With revTPSS, we obtain for Ti4Hf2SiGeO16 (I222) (remark: doubtful: it includes the strain energy of another functional's geometry) an energy of mixing from HfTi2GeO8 and HfTi2SiO8 in the C222 structure of -0.162 meV/atom.

With PET-OMat-S (machine-learned potential), we obtain for Pd5PtSi3 (Amm2) a lowest optical phonon at the zone centre (negative if imaginary) of 63.81 cm⁻¹.

With DFT-r2SCAN, we obtain for the neutral Zr vacancy (VZr) in ordered Hf0.5Zr0.5O2 (Pmn21) (24-atom cell) a net spin moment of the cell of 4.002 μB and a largest spin moment on one atom of 0.689 μB.

Calculations on a neutral O vacancy (2-fold site) in La2Si3O9 (P63/m) (28-atom cell, from the pure elements) with PW91 (remark: doubtful: it includes the strain energy of another functional's geometry) yield a formation energy of 5.10 eV.